Within r²SCAN, ScYO<sub>3</sub> (space group Cm, No. 8) is found to have a length of lattice vector a of 12.42 angstrom, a b-axis lattice constant of 3.300 angstrom, a c-axis lattice parameter of 6.957 angstrom, a volumetric mass density of 4.454 g/cm3, an avg. NN distance r<sub>NN</sub> of 2.101 angstrom and a β angle of the conventional unit cell of 108.0 deg. When ScYO3 (perovskite, Pnma) is measured, the density is 4.931 g/cm³ (from unit-cell volume).
CoSbS (space group P2<sub>1</sub>3, No. 198) was studied in r²SCAN, where its length of lattice vector a equals 5.827 angstrom. When it is measured, a = 5.844 Å (ullmannite type, 298 K, high-pressure modification).
GaB2P3 (space group Cmc21) was studied in PBE, where its length of lattice vector a equals 3.384 angstrom, its b-axis lattice constant equals 18.07 angstrom and its c-axis lattice parameter equals 5.656 angstrom.
Within PBEsol, Co2HfSb2Ti (space group R3m, #160) is found to have a length of lattice vector a of 4.178 angstrom and a c-axis lattice parameter of 20.48 angstrom.
Within r²SCAN, Cd<sub>3</sub>Se<sub>2</sub>Te (space group P3m1, No. 156) is found to have a length of lattice vector a of 4.441 angstrom and a c-axis lattice parameter of 10.87 angstrom.
Within PBE+D3(BJ), 2H-CdI<sub>2</sub> (space group P-3m1, No. 164) is found to have a length of lattice vector a of 4.243 angstrom, a c-axis lattice parameter of 6.819 angstrom, a volumetric mass density of 5.719 g/cm3, an avg. NN distance r<sub>NN</sub> of 2.999 angstrom and an average interlayer distance d of 6.819 angstrom. In experiments on CdI2 (P-3m1), a = 4.244 Å (CdI2 type) and the density is 5.67 g/cm³ (α (C6)).
Cs<sub>4</sub>CdAsP (space group R3m, No. 160) was studied in r²SCAN, where its length of lattice vector a equals 6.300 angstrom, its c-axis lattice parameter equals 28.78 angstrom, its volumetric mass density equals 3.777 g/cm3, its avg. NN distance r<sub>NN</sub> equals 3.132 angstrom and its minimum interatomic distance equals 2.396 angstrom.
Antimony on the tellurium site (next to 1 Cd and 3 Zn) in Cd<sub>3</sub>ZnSeTe<sub>3</sub> (space group R3m, No. 160) (1 in every 12 substituted) was studied in r²SCAN, where its length of lattice vector a equals 4.461 angstrom, its c-axis lattice parameter equals 44.38 angstrom, its average distance from the impurity site to the 4 nearest atoms equals 2.674 angstrom and its change in average atomic volume equals -0.204 %.
Within PBE+D3(BJ), AgInI<sub>4</sub> (space group P2/m, No. 10) is found to have a length of lattice vector a of 6.708 angstrom, a b-axis lattice constant of 4.237 angstrom and a c-axis lattice parameter of 7.314 angstrom.
Antimony on the germanium site (next to 3 Ge and 1 Si) in SiGe (space group Cm, No. 8) (1 in every 18 substituted) was studied in PBE, where its length of lattice vector a equals 13.21 angstrom, its b-axis lattice constant equals 3.981 angstrom, its c-axis lattice parameter equals 5.642 angstrom, its average distance from the impurity site to the 4 nearest atoms equals 2.641 angstrom and its change in average atomic volume equals 1.128 %.
Arsenic on the germanium site in GeSi<sub>5</sub> (space group P-1, No. 2) (1 in every 4 substituted) was studied in PBE, where its length of lattice vector a equals 3.896 angstrom, its b-axis lattice constant equals 6.752 angstrom, its c-axis lattice parameter equals 10.26 angstrom, its average distance from the impurity site to the 4 nearest atoms equals 2.470 angstrom and its change in average atomic volume equals -0.273 %.
Within LDA, rutile TiO2 (space group P42/mnm) is found to have a length of lattice vector a of 4.548 angstrom, a c-axis lattice parameter of 2.917 angstrom, a volumetric mass density of 4.396 g/cm3, an avg. NN distance r<sub>NN</sub> of 1.928 angstrom and a minimum interatomic distance of 1.928 angstrom. Experiment gives it a = 4.59 Å (tP6) and a density of 4.26 g/cm³ (rutile, specific gravity).
Pb substituting for Ge (site 1 of 2) in Mn6Ni16Ge7 (space group Fm-3m) (1 in 7) was studied in PBEsol, where its length of lattice vector a equals 11.32 angstrom, its average distance from the impurity site to the 8 nearest atoms equals 2.446 angstrom and its change in average atomic volume equals 3.741 %.
Within PBEsol, antimony on the zinc site in kesterite-type Cu<sub>2</sub>ZnSnS<sub>4</sub> (-1.6% biaxial strain in the (001) plane, 1/4 doping) is found to have a length of lattice vector a of 5.297 angstrom, a c-axis lattice parameter of 11.23 angstrom, an average distance from the impurity site to the 4 nearest atoms of 2.632 angstrom and a change in average atomic volume of 2.240 %.
Within r²SCAN, LaAl<sub>6</sub> (space group P4/nbm, No. 125) is found to have a length of lattice vector a of 5.995 angstrom and a c-axis lattice parameter of 7.992 angstrom.
Within r²SCAN, Cd<sub>5</sub>S<sub>4</sub>Se (space group Cm, No. 8) is found to have a length of lattice vector a of 7.260 angstrom, a b-axis lattice constant of 4.191 angstrom and a c-axis lattice parameter of 17.29 angstrom.
Niobium on the tantalum site in Ta<sub>2</sub>O<sub>5</sub> (space group Cmmm, No. 65) (1 in every 8 substituted) was studied in PBE, where its length of lattice vector a equals 3.873 angstrom, its b-axis lattice constant equals 13.14 angstrom, its c-axis lattice parameter equals 3.890 angstrom, its average distance from the impurity site to the 6 nearest atoms equals 2.010 angstrom and its change in average atomic volume equals -0.162 %.
Within PBEsol, Pb<sub>3</sub>ZrTi<sub>2</sub>O<sub>9</sub> (space group Cm, No. 8) is found to have a length of lattice vector a of 10.11 angstrom, a b-axis lattice constant of 5.600 angstrom and a c-axis lattice parameter of 6.974 angstrom.
Within PBEsol, nitrogen on the oxygen site (site 1 of 2) in ScAl<sub>3</sub>O<sub>6</sub> (space group R3, No. 146) (1 in every 24 substituted) is found to have a length of lattice vector a of 4.925 angstrom, a c-axis lattice parameter of 13.24 angstrom, an average distance from the impurity site to the 4 nearest atoms of 2.026 angstrom and a change in average atomic volume of 0.606 %.
Hf substituting for Ti in BaTi2As2O (space group P4/mmm) (1 in 8) was studied in PBEsol, where its length of lattice vector a equals 4.042 angstrom, its c-axis lattice parameter equals 7.264 angstrom, its average distance from the impurity site to the 2 nearest atoms equals 2.071 angstrom and its change in average atomic volume equals 1.801 %.
Sc2OSSe (space group P63mc) was studied in PBEsol, where its length of lattice vector a equals 3.545 angstrom, its c-axis lattice parameter equals 15.95 angstrom, its volumetric mass density equals 4.150 g/cm3, its avg. NN distance r<sub>NN</sub> equals 2.374 angstrom and its minimum interatomic distance equals 2.066 angstrom.
Cadmium on the gallium site in MgSc<sub>2</sub>Ga<sub>2</sub> (space group P4/mbm, No. 127) (12.5% Cd-doped) was studied in PBEsol, where its length of lattice vector a equals 7.196 angstrom, its c-axis lattice parameter equals 3.827 angstrom, its average distance from the impurity site to the 9 nearest atoms equals 2.881 angstrom and its change in average atomic volume equals 1.816 %.
Within PBE, tetragonal SrTiO3 (space group I4/mcm) is found to have a length of lattice vector a of 5.564 angstrom, a c-axis lattice parameter of 7.904 angstrom, a volumetric mass density of 4.980 g/cm3, an avg. NN distance r<sub>NN</sub> of 2.114 angstrom and a minimum interatomic distance of 1.974 angstrom. When SrTiO3 (I4/mcm) is measured, a = 5.51, c = 7.798 Å (tetragonal, below 105 K). When SrTiO3 (Pm-3m) is measured, the density is 5.12 g/cm³ (293 K).
Hf3ReS8 (space group P-6m2) was studied in PBE+D3(BJ), where its length of lattice vector a equals 3.431 angstrom and its c-axis lattice parameter equals 23.89 angstrom.